Calculated properties

HSE06 hybrid DFT gives Bi2(CO3)F4 (Ama2) a calculated E<sub>g</sub> (direct) of 5.62 eV.
r2SCAN meta-GGA predicts that tetragonal MnCrNbO<sub>6</sub> (P4<sub>2</sub>nm) has a total magnetic moment per atom of 0.00 μB/atom.
r2SCAN meta-GGA gives hexagonal Ni<sub>6</sub>Si<sub>2</sub>B(21-31) surface (P-62m) (no spin) a surface energy σ of 2.30 J m⁻².
r2SCAN, without spin-orbit coupling, averaged at 300 K, over all directions predicts that rhombohedral Ca<sub>2</sub>Mg<sub>6</sub>SnP<sub>6</sub> (R-3) has an average effective mass of holes of 1.21 m0.